First-principles data

* Al solute at the (112̄3)[11̄00] STGB in hcp Ru, 1.21 at/nm² of solute: RPBE (remark: the same calculation in r2SCAN missed its lab check) segregation energy from its most stable site in bulk Ru (negative if bound) (most stable site) -0.75 eV